DFT-r2SCAN gives LiNi₈Si₂ [Immm] a calculated band gap of 0.00 eV.
r²SCAN+rVV10 predicts that ZnAu₃GaSe₄ [P1] has a density of 7.96 g/cm³, an energy above competing phases of 140 meV/atom and a cohesive energy of 3.27 eV/atom.
r²SCAN+U predicts that the (310) surface of Mn4PtAl2B4O12 [I-42m] has a surface energy of 1.16 J/m2.
DFT-HSE06 gives BeMnAl₂O₆ [Pna2₁] a formation energy of -2.65 eV/atom.
r²SCAN+DMFT at 600 K with a fixed double counting, paramagnetic predicts that NbMoMn₄AlSn [P4/mmm] (double counting: fixed, bands: r2scan, kelvin: 600) has a paramagnet's gap by DMFT of 0.0 eV, a paramagnet's largest lasting local moment along one axis by DMFT of 0.83 μB and a largest instantaneous local moment along one axis by DMFT of 2.14 μB.
DFT-r2SCAN gives Ba₂AgScO₄ [P4/mmm] a density of 5.71 g/cm³, an energy above competing phases of -12 meV/atom and a cohesive energy of 5.49 eV/atom.
DFT-r2SCAN predicts that LaCmAu₂ [Fm3̄m] has a largest atomic moment of 7.00 μB, a magnetisation of 0.00 T, a size of the spin polarisation at Fermi level of 0.00 % and a lead of parallel spins over the best other order of -22 meV per magnetic atom.
DFT-r2SCAN predicts that CsCuFe2Se4 [Ccc2] has a density of 4.28 g/cm³, an energy above competing phases of 2 meV/atom and a cohesive energy of 3.69 eV/atom.
DFT-r2SCAN gives LiCo₄CuSi₂ [P4/mmm] a density of 7.35 g/cm³, an energy above competing phases of 79 meV/atom, a cohesive energy of 4.44 eV/atom and a states at Fermi level of 0.46 per eV per atom.
r²SCAN+U predicts that AgCo2O4 [Pbcm] has a density of 5.74 g/cm³ and an energy above competing phases of 77 meV/atom.
DFT-r2SCAN gives the (001) surface of Ba₂Sr₂Mn₂TaSbO₁₁F [I4₁] (remark: may be polar) a surface energy of 1.14 J/m2.
DFT-r2SCAN predicts that In₃WO₆ [Ia3̄d] has a magnetic moment of 0.00 μB/atom.